Calculated properties

Compound, System, Method, Remark, "IIR per cell (in-plane, x + y) [km/mol]"
hydroxylated (101) face of α-cristobalite SiO2 with 4.9 OH nm⁻² present as single silanols, "band of the rock of CH2 bonded to two C (mixed with the C-C stretch of CH2 bonded to two C; the 3rd highest in wavenumber of 5 such; one mode per cell) at the reacting site after the step O-H* + Ir(EtCp)(cod) → O-Ir(cod)* + EtCpH (cod = 1,5-cyclooctadiene), simulation cell of 1.6 nm²", GGA-PBEsol, "not checked against measurements; another conformer than in r2SCAN+rVV10; the product may have lower forms; rough, from few k-points", 7.6